When Sr3AsBi (Pmmn) is calculated with GW (G₀W₀@r2SCAN), the calculated band gap is 1.39 eV.
We ran optPBE-vdW on ZnCd<sub>2</sub>C<sub>3</sub>N<sub>6</sub> (C2/m, monoclinic) and found that its volume is 12.8 Å³/atom.
When BaSrCaFeSe<sub>6</sub> (F-43m, cubic) is calculated with HSE06, the net magnetic moment is 0.35 μB/atom.
We ran r2SCAN on YFe2S3 (P-3m1) (remark: not the ground state) and found that its density of states within about 0.2 eV of the Fermi level is 0.448 states/eV per atom, its spin polarisation near the Fermi level is -99.97 %, its elastic constant C11 is 37.67 GPa, its elastic constant C12 is 166.8 GPa, its elastic constant C13 is 34.78 GPa and its elastic constant C33 is 95.99 GPa.
We ran HSE06 on Fr4AuBr3 (Cmmm) (remark: without LO-TO splitting) and found that its highest zone-center phonon frequency is 75 cm-1.
We ran B3PW91 on CdHg<sub>4</sub>Se<sub>3</sub>Te<sub>2</sub> (Imm2, orthorhombic) (-0.8% biaxial strain in the (001) plane) and found that its calculated band gap is 0.25 eV.
We ran PBEsol on Ag<sub>4</sub>CaP<sub>2</sub> (R-3m, rhombohedral) and found that its volume is 18.0 Å³/atom.
We ran PET-OMat-S (machine-learned potential) on Ca<sub>3</sub>S<sub>2</sub>Te (P-3m1, trigonal) and found that its lowest optical phonon at the zone centre (negative if imaginary) is 90.05 cm⁻¹, its mean lattice thermal conductivity at 300 K is 4.439 W/(m K), its lattice thermal conductivity across the c axis at 300 K is 4.873 W/(m K), its lattice thermal conductivity along the c axis at 300 K is 3.571 W/(m K) and its mean lattice thermal conductivity at 300 K with a single isotope of each element is 4.557 W/(m K).
We ran PET-OMat-S (machine-learned potential) on Sc<sub>2</sub>InGaN<sub>4</sub> (R3m, rhombohedral) and found that its volume is 11.5 Å³/atom.
We ran rev-vdW-DF2 on Cs<sub>2</sub>CaZn<sub>2</sub>Se<sub>3</sub>S (Cm, monoclinic) (remark: doubtful) and found that its hole mass (harmonic mean over directions) is 0.624 m_e.
We ran PET-OMat-S (machine-learned potential) on InBPAs (Pmm2, orthorhombic) and found that its lowest optical phonon at the zone centre (negative if imaginary) is 85.50 cm⁻¹.
We ran vdW-DF-C09 on MoFe3Si2 (P4/mmm) (+1.6% uniaxial strain along [001]) and found that its density of states within about 0.2 eV of the Fermi level is 0.628 states/eV per atom, its energy relative to the unstrained cell is 3.064 meV/atom and its uniaxial stress, positive in tension is 4.791 GPa.